DFT results

Calculations on a 2D slab of AlCl₃ (space group R-3) (2 ML) with HSE06+D3 (remark: doubtful) yield a hole mass (harmonic mean over directions) of 1.972 m_e.